Simulation summary

Formula; Space group; System; measured; Method; Remark; Result
WNbS4; #187; under biaxial strain of +4.5% in the (0001) plane, other dimensions fixed; -; PBE; -; density of electronic states g(E) within roughly 0.2 eV on either side of the Fermi level 0.484 states/eV per atom
ordered Hf0.5Ti0.5N; #187; -3% isotropic strain within the (11-20) plane; -; rSCAN; -; density of electronic states g(E) within roughly 0.2 eV on either side of the Fermi level 0.222 states/eV per atom
hcp Hf; #194; -0.75% isotropic strain within the (10-10) plane; -; PBE; -; "density of electronic states g(E) within roughly 0.2 eV on either side of the Fermi level 0.772 states/eV per atom; mean carrier speed at the Fermi energy 4.025 10⁵ m/s; ΔE vs. the undeformed cell 1.535 meV atom⁻¹; ⟨σ∥⟩ (tension positive) -1.598 GPa"
ReTiS4; #187; -; -; rev-vdW-DF2; -; density of electronic states g(E) within roughly 0.2 eV on either side of the Fermi level 0.786 states/eV per atom
PtTiSe2Te2; #164; at a pressure of 2 GPa; -; rev-vdW-DF2; -; "density of electronic states g(E) within roughly 0.2 eV on either side of the Fermi level 0.593 states/eV per atom; spin polarization around the Fermi energy 38.99 %; maximum spin magnetic moment on a single atom 0.276 μB"
Nb3Ge; Pm-3m; -; -; PBE; -; density of electronic states g(E) within roughly 0.2 eV on either side of the Fermi level 0.875 states/eV per atom
Cd2TeS; P4/mmm; -; -; rev-vdW-DF2; doubtful; density of electronic states g(E) within roughly 0.2 eV on either side of the Fermi level 0.236 states/eV per atom
Heusler ZnNi2Ge; -; -; -; PBE; -; "density of electronic states g(E) within roughly 0.2 eV on either side of the Fermi level 0.471 states/eV per atom; mean carrier speed at the Fermi energy 6.432 10⁵ m/s"
BiPbCu2Ca4; #166; in the unit cell of Ca4Ag2PbBi; -; LDA; doubtful; density of electronic states g(E) within roughly 0.2 eV on either side of the Fermi level 0.311 states/eV per atom
Sr2TiNbO6; P4/mmm; +2.4% uniaxial strain along [110], other dimensions held; -; r²SCAN; -; "density of electronic states g(E) within roughly 0.2 eV on either side of the Fermi level 0.207 states/eV per atom; ΔE vs. the undeformed cell 6.649 meV atom⁻¹; uniaxial stress (tension positive) 7.304 GPa"
PbSnO2Te; I4mm; -; -; LDA; -; density of electronic states g(E) within roughly 0.2 eV on either side of the Fermi level 0.302 states/eV per atom
NiCoFe2B4; #6; -0.5% isotropic strain within the (100) plane; -; PBEsol; -; "density of electronic states g(E) within roughly 0.2 eV on either side of the Fermi level 0.508 states/eV per atom; spin polarization around the Fermi energy -58.76 %; maximum spin magnetic moment on a single atom 0.695 μB; ΔE vs. the undeformed cell 0.574 meV atom⁻¹; ⟨σ∥⟩ (tension positive) -2.599 GPa"
gamma-CuTi-type AgTi; -; +1.5% axial strain along [100] at fixed cross-section; -; LDA; -; "density of electronic states g(E) within roughly 0.2 eV on either side of the Fermi level 0.434 states/eV per atom; mean carrier speed at the Fermi energy 4.237 10⁵ m/s; ΔE vs. the undeformed cell 2.427 meV atom⁻¹; uniaxial stress (tension positive) 3.019 GPa"
ordered NiTe0.5Se0.5; #187; -; -; PBE; -; "density of electronic states g(E) within roughly 0.2 eV on either side of the Fermi level 0.649 states/eV per atom; mean carrier speed at the Fermi energy 4.128 10⁵ m/s"
CoFe; Cmmm; -2% biaxial strain in the (001) plane; unstrained CoFe (CuZn type, Pm-3m): ordered moment 3 μB (for Fe, ordered state); PBEsol; -; "density of electronic states g(E) within roughly 0.2 eV on either side of the Fermi level 0.923 states/eV per atom; spin polarization around the Fermi energy -58.67 %; maximum spin magnetic moment on a single atom 2.506 μB; ΔE vs. the undeformed cell 13.40 meV atom⁻¹; ⟨σ∥⟩ (tension positive) -9.076 GPa"
MnFeB8; P2/m; +2.25% shear strain between [100] and [010]; -; PBE; -; "density of electronic states g(E) within roughly 0.2 eV on either side of the Fermi level 0.193 states/eV per atom; spin polarization around the Fermi energy -11.59 %; maximum spin magnetic moment on a single atom 0.505 μB; ΔE vs. the undeformed cell 2.400 meV atom⁻¹; shear stress 4.708 GPa"
WMoCo6; P-6m2; at 2.5 GPa; -; PBE; -; "density of electronic states g(E) within roughly 0.2 eV on either side of the Fermi level 0.700 states/eV per atom; spin polarization around the Fermi energy -6.70 %; maximum spin magnetic moment on a single atom 0.321 μB"
In2Zr3Sr3N2; #115; under biaxial strain of +2.4% in the (001) plane, other dimensions fixed; -; PBE; -; density of electronic states g(E) within roughly 0.2 eV on either side of the Fermi level 0.633 states/eV per atom
Ag2Bi3; P-3m1; -; -; r²SCAN; -; density of electronic states g(E) within roughly 0.2 eV on either side of the Fermi level 0.425 states/eV per atom
WReS4; P-6m2; -; -; LDA; doubtful: the run may have ended in a false, metastable or unconverged electronic or spin state; "density of electronic states g(E) within roughly 0.2 eV on either side of the Fermi level 0.596 states/eV per atom; spin polarization around the Fermi energy 3.92 %; maximum spin magnetic moment on a single atom 0.172 μB"
FePd3; #12; -; FePd3 (Cu3Au type, Pm-3m): ordered moment 2.73 μB (for Fe, 300 K, neutron diffraction and magnetization); WC; -; "density of electronic states g(E) within roughly 0.2 eV on either side of the Fermi level 0.935 states/eV per atom; mean carrier speed at the Fermi energy 3.297 10⁵ m/s; spin polarization around the Fermi energy -59.99 %; maximum spin magnetic moment on a single atom 3.127 μB"
CaGeCO; #156; -; -; PBEsol; -; "density of electronic states g(E) within roughly 0.2 eV on either side of the Fermi level 0.939 states/eV per atom; mean carrier speed at the Fermi energy 1.703 10⁵ m/s"
GaBNAs; #156; in the unit cell of GaBNP; -; rev-vdW-DF2; -; "density of electronic states g(E) within roughly 0.2 eV on either side of the Fermi level 0.251 states/eV per atom; mean carrier speed at the Fermi energy 9.650 10⁵ m/s"
Fe2BiTiO6; #146; -; -; r²SCAN; not the ground state; "density of electronic states g(E) within roughly 0.2 eV on either side of the Fermi level 0.485 states/eV per atom; spin polarization around the Fermi energy -100 %; maximum spin magnetic moment on a single atom 3.917 μB"